formula; case; theory; remark; Co 2p3/2 binding energy shift relative to the substrate peak [eV]
bare Co(0001) slab; "surface Co atom (bonded to 9 Co, and to In of the adsorbate; level with the adsorbate-free surface's top heavy atom; one of 2 alike) beside reacted InCl3 (split into In (on Co) and 3 × Cl (on Co)), coverage = 1.19/nm2"; RPBE ΔSCF on r2SCAN+rVV10 geometries; "its lab check passed, but had no case like this; other products may be lower; about the mean of a spin-split line"; -0.12
bare CoSi2(111), ending in a Si-Co-Si trilayer; "surface Co atom (bonded to H and 7 Si, and to C of the adsorbate; 0.4 Å below the adsorbate-free surface's top heavy atom) beside intact adsorbed NiCp2, coverage 0.91 per nm²"; RPBE ΔSCF on r2SCAN+rVV10 geometries; "its lab check passed, but had no case like this; partly dissociated, with a bond stretched by over 18%"; -0.10